First-principles data

We ran LDA on Gd-doped wurtzite GaN with Gd on 16.7% of cation sites ((0001) film, in-plane biaxial strain +2%, a single quasi-random Ga$_{40}$Gd$_{8}$N$_{48}$ configuration) (remark: the same calculation in r2SCAN+rVV10 missed its lab check) and found that its ε$_{xx}$^∞ (x ⊥ c) is 6.41 and its high-frequency dielectric constant parallel to the c axis is 6.41. When wurtzite AlN co-doped with In (8.33% of cation sites) and Y (8.33% of cation sites) (0 GPa, Al$_{40}$In$_{4}$Y$_{4}$N$_{48}$ quasirandom supercell, single configuration) is calculated with PBEsol (remark: the same calculation in r2SCAN+rVV10 missed its lab check), the ε$_{xx}$^∞ (x ⊥ c) is 5.08 and the high-frequency dielectric constant parallel to the c axis is 5.28. When Dy-doped wurtzite GaN with Dy on 8.33% of cation sites (0 GPa, Ga$_{44}$Dy$_{4}$N$_{48}$ quasirandom supercell, single configuration) is calculated with PBEsol (remark: the same calculation in r2SCAN+rVV10 missed its lab check), the ε$_{xx}$^∞ (x ⊥ c) is 6.10 and the high-frequency dielectric constant parallel to the c axis is 6.27. We ran PBEsol on wurtzite GaN co-doped with Mg (16.7% of cation sites) and Ti (16.7% of cation sites) ((0001) film, in-plane biaxial strain 0%, a single quasi-random Ga$_{32}$Mg$_{8}$Ti$_{8}$N$_{48}$ configuration) (remark: the same calculation in r2SCAN+rVV10 missed its lab check) and found that its ε$_{xx}$^∞ (x ⊥ c) is 6.33 and its high-frequency dielectric constant parallel to the c axis is 6.61. We ran LDA on wurtzite AlN co-doped with Zn (8.33% of cation sites) and Hf (8.33% of cation sites) ((0001) film, in-plane biaxial strain +3%, a single quasi-random Al$_{40}$Zn$_{4}$Hf$_{4}$N$_{48}$ configuration) (remark: the same calculation in r2SCAN+rVV10 missed its lab check) and found that its ε$_{xx}$^∞ (x ⊥ c) is 5.01 and its high-frequency dielectric constant parallel to the c axis is 5.31. When Ca-doped wurtzite ZnO with Ca on 16.7% of cation sites (0 GPa, Zn$_{40}$Ca$_{8}$O$_{48}$ quasirandom supercell, single configuration) is calculated with r2SCAN (remark: the same calculation in r2SCAN+rVV10 missed its lab check), the ε$_{xx}$^∞ (x ⊥ c) is 4.02 and the high-frequency dielectric constant parallel to the c axis is 4.06. We ran PBEsol on Sr-doped wurtzite ZnO with Sr on 8.33% of cation sites (0 GPa, Zn$_{44}$Sr$_{4}$O$_{48}$ quasirandom supercell, single configuration) (remark: the same calculation in r2SCAN+rVV10 missed its lab check) and found that its ε$_{xx}$^∞ (x ⊥ c) is 4.95 and its high-frequency dielectric constant parallel to the c axis is 5.02. When Al-doped wurtzite Ga$_{0.75}$Sc$_{0.25}$N with Al on 25% of cation sites (0 GPa, Ga$_{24}$Sc$_{12}$Al$_{12}$N$_{48}$ quasirandom supercell, single configuration) is calculated with HSE06 (remark: the same calculation in r2SCAN+rVV10 missed its lab check), the ε$_{xx}$^∞ (x ⊥ c) is 5.06 and the high-frequency dielectric constant parallel to the c axis is 5.22. We ran PBEsol on wurtzite GaN with Lu on 16.7% of the cation sites ((0001) film at -3% biaxial strain, one quasi-random Ga40Lu8N48 cell) (remark: the same calculation in r2SCAN+rVV10 missed its lab check) and found that its ε$_{xx}$^∞ (x ⊥ c) is 6.01 and its high-frequency dielectric constant parallel to the c axis is 6.31. When Y-doped wurtzite Al$_{0.75}$Sc$_{0.25}$N with Y on 12.5% of cation sites (0 GPa, Al$_{30}$Sc$_{12}$Y$_{6}$N$_{48}$ quasirandom supercell, single configuration) is calculated with PBEsol (remark: the same calculation in r2SCAN+rVV10 missed its lab check), the ε$_{xx}$^∞ (x ⊥ c) is 5.59 and the high-frequency dielectric constant parallel to the c axis is 5.88. We ran r2SCAN+rVV10 on wurtzite GaN co-doped with Li (12.5% of cation sites) and Hf (25% of cation sites) (0 GPa, Ga$_{30}$Hf$_{12}$Li$_{6}$N$_{48}$ quasirandom supercell, single configuration) (remark: this method missed its lab check) and found that its ε$_{xx}$^∞ (x ⊥ c) is 5.75 and its high-frequency dielectric constant parallel to the c axis is 6.06. When Gd-doped wurtzite GaN with Gd on 33.3% of cation sites ((0001) film, in-plane biaxial strain -1%, a single quasi-random Ga$_{32}$Gd$_{16}$N$_{48}$ configuration) is calculated with r2SCAN (remark: the same calculation in r2SCAN+rVV10 missed its lab check), the ε$_{xx}$^∞ (x ⊥ c) is 6.21 and the high-frequency dielectric constant parallel to the c axis is 6.26. We ran LDA on Er-doped wurtzite GaN with Er on 4.17% of cation sites (0 GPa, Ga$_{46}$Er$_{2}$N$_{48}$ quasirandom supercell, single configuration) (remark: the same calculation in r2SCAN+rVV10 missed its lab check) and found that its ε$_{xx}$^∞ (x ⊥ c) is 5.77 and its high-frequency dielectric constant parallel to the c axis is 5.93. We ran LDA on Y-doped wurtzite GaN with Y on 41.7% of cation sites (0 GPa, Ga$_{28}$Y$_{20}$N$_{48}$ quasirandom supercell, single configuration) (remark: the same calculation in r2SCAN+rVV10 missed its lab check) and found that its ε$_{xx}$^∞ (x ⊥ c) is 6.62 and its high-frequency dielectric constant parallel to the c axis is 6.64. When Ga-doped wurtzite Al$_{0.83}$Sc$_{0.17}$N with Ga on 8.33% of cation sites (0 GPa, Al$_{36}$Sc$_{8}$Ga$_{4}$N$_{48}$ quasirandom supercell, single configuration) is calculated with r2SCAN (remark: the same calculation in r2SCAN+rVV10 missed its lab check), the ε$_{xx}$^∞ (x ⊥ c) is 4.67 and the high-frequency dielectric constant parallel to the c axis is 4.88. We ran r2SCAN+rVV10 on Gd-doped wurtzite Al$_{0.67}$Sc$_{0.33}$N with Gd on 8.33% of cation sites (0 GPa, Al$_{28}$Sc$_{16}$Gd$_{4}$N$_{48}$ quasirandom supercell, single configuration) (remark: this method missed its lab check) and found that its ε$_{xx}$^∞ (x ⊥ c) is 5.28 and its high-frequency dielectric constant parallel to the c axis is 5.46. When Ca-doped wurtzite ZnO with Ca on 41.7% of cation sites (0 GPa, Zn$_{28}$Ca$_{20}$O$_{48}$ quasirandom supercell, single configuration) is calculated with r2SCAN (remark: the same calculation in r2SCAN+rVV10 missed its lab check), the ε$_{xx}$^∞ (x ⊥ c) is 3.72 and the high-frequency dielectric constant parallel to the c axis is 3.70. When B-doped wurtzite Al$_{0.67}$Sc$_{0.33}$N with B on 8.33% of cation sites ((0001) film, in-plane biaxial strain +3%, a single quasi-random Al$_{28}$Sc$_{16}$B$_{4}$N$_{48}$ configuration) is calculated with r2SCAN+rVV10 (remark: this method missed its lab check), the ε$_{xx}$^∞ (x ⊥ c) is 5.18 and the high-frequency dielectric constant parallel to the c axis is 5.51. When Si-doped wurtzite AlN with Si on 6.25% of cation sites and charge-compensating vacancies on 2.08% of cation sites ((0001) film, in-plane biaxial strain -2%, a single quasi-random Al$_{44}$Si$_{3}$N$_{48}$ configuration) is calculated with PBEsol (remark: the same calculation in r2SCAN+rVV10 missed its lab check), the ε$_{xx}$^∞ (x ⊥ c) is 4.51 and the high-frequency dielectric constant parallel to the c axis is 4.79. When In-doped wurtzite AlN with In on 16.7% of cation sites (0 GPa, Al$_{40}$In$_{8}$N$_{48}$ quasirandom supercell, single configuration) is calculated with r2SCAN (remark: the same calculation in r2SCAN+rVV10 missed its lab check), the ε$_{xx}$^∞ (x ⊥ c) is 4.57 and the high-frequency dielectric constant parallel to the c axis is 4.77. We ran r2SCAN+rVV10 on In-doped wurtzite GaN with In on 33.3% of cation sites ((0001) film, in-plane biaxial strain +3%, a single quasi-random Ga$_{32}$In$_{16}$N$_{48}$ configuration) (remark: this method missed its lab check) and found that its ε$_{xx}$^∞ (x ⊥ c) is 6.51 and its high-frequency dielectric constant parallel to the c axis is 6.51. We ran r2SCAN+rVV10 on wurtzite AlN co-doped with Ca on 2.08% of cation sites and O on 2.08% of anion sites (0 GPa, Al$_{47}$CaN$_{47}$O quasirandom supercell, single configuration) (remark: this method missed its lab check) and found that its ε$_{xx}$^∞ (x ⊥ c) is 4.20 and its high-frequency dielectric constant parallel to the c axis is 4.38. We ran PBEsol on In-doped wurtzite AlN with In on 8.33% of cation sites ((0001) film, in-plane biaxial strain +2%, a single quasi-random Al$_{44}$In$_{4}$N$_{48}$ configuration) (remark: the same calculation in r2SCAN+rVV10 missed its lab check) and found that its ε$_{xx}$^∞ (x ⊥ c) is 4.84 and its high-frequency dielectric constant parallel to the c axis is 5.03. We ran r2SCAN on Gd-doped wurtzite Ga$_{0.75}$Sc$_{0.25}$N with Gd on 2.08% of cation sites (0 GPa, Ga$_{35}$Sc$_{12}$GdN$_{48}$ quasirandom supercell, single configuration) (remark: the same calculation in r2SCAN+rVV10 missed its lab check) and found that its ε$_{xx}$^∞ (x ⊥ c) is 5.73 and its high-frequency dielectric constant parallel to the c axis is 5.86. We ran r2SCAN on wurtzite AlN co-doped with Zn (8.33% of cation sites) and Sn (8.33% of cation sites) (0 GPa, Al$_{40}$Zn$_{4}$Sn$_{4}$N$_{48}$ quasirandom supercell, single configuration) (remark: the same calculation in r2SCAN+rVV10 missed its lab check) and found that its ε$_{xx}$^∞ (x ⊥ c) is 4.55 and its high-frequency dielectric constant parallel to the c axis is 4.81. When wurtzite GaN with B on 16.7% of the cation sites ((0001) film at -2% biaxial strain, one quasi-random Ga40B8N48 cell) is calculated with r2SCAN+rVV10 (remark: this method missed its lab check), the ε$_{xx}$^∞ (x ⊥ c) is 5.22 and the high-frequency dielectric constant parallel to the c axis is 5.65. When wurtzite ZnO co-doped with Li (8.33% of cation sites) and In (8.33% of cation sites) (0 GPa, Zn$_{40}$Li$_{4}$In$_{4}$O$_{48}$ quasirandom supercell, single configuration) is calculated with PBEsol (remark: the same calculation in r2SCAN+rVV10 missed its lab check; the gap is narrow, which makes responses unsure), the ε$_{xx}$^∞ (x ⊥ c) is 5.47 and the high-frequency dielectric constant parallel to the c axis is 5.49. We ran HSE06 on wurtzite GaN:Mg (18.8% of cation sites) with compensating N vacancies (6.25% of N sites) (0 GPa, Ga$_{39}$Mg$_{9}$N$_{45}$ quasirandom supercell, single configuration) (remark: the same calculation in r2SCAN+rVV10 missed its lab check) and found that its ε$_{xx}$^∞ (x ⊥ c) is 5.07 and its high-frequency dielectric constant parallel to the c axis is 5.18. When Gd-doped wurtzite AlN with Gd on 16.7% of cation sites ((0001) film, in-plane biaxial strain -1%, a single quasi-random Al$_{40}$Gd$_{8}$N$_{48}$ configuration) is calculated with PBEsol (remark: the same calculation in r2SCAN+rVV10 missed its lab check), the ε$_{xx}$^∞ (x ⊥ c) is 5.28 and the high-frequency dielectric constant parallel to the c axis is 5.44. When wurtzite AlN with Lu on 33.3% of the cation sites ((0001) film at +3% biaxial strain, one quasi-random Al32Lu16N48 cell) is calculated with r2SCAN+rVV10 (remark: this method missed its lab check), the ε$_{xx}$^∞ (x ⊥ c) is 5.06 and the high-frequency dielectric constant parallel to the c axis is 5.28. We ran PBEsol on wurtzite Al0.67Sc0.33N with Be on 6.25% of the cation sites and compensating vacancies on 2.08% of the N sites (stress-free, one quasi-random Al29Sc16Be3N47 cell) (remark: the same calculation in r2SCAN+rVV10 missed its lab check) and found that its ε$_{xx}$^∞ (x ⊥ c) is 5.47 and its high-frequency dielectric constant parallel to the c axis is 5.83. We ran PBEsol on wurtzite AlN with Y on 16.7% of the cation sites ((0001) film at 0% biaxial strain, one quasi-random Al40Y8N48 cell) (remark: the same calculation in r2SCAN+rVV10 missed its lab check) and found that its ε$_{xx}$^∞ (x ⊥ c) is 5.14 and its high-frequency dielectric constant parallel to the c axis is 5.31.